{"compound": "monoanion [Cu(H₂PO₄)₃(H₂O)₂]⁻ in water solution", "system": "square pyramidal, doublet, ligand bound by 3 phosphoryl O, protonated at phosphoryl O ×6; ligand, in any protonation state: phosphate", "method": "ωB97M-V/SMD//B3LYP-D4 with no outer waters", "minimum Cu–O(phosphoryl) Wiberg bond order": 0.07, "greatest Cu–phosphoryl O bond order (Wiberg) to the ligand": 0.22, "WBI_min(Cu–OH2)": 0.16, "largest Wiberg index between copper and any aqua ligand": 0.19}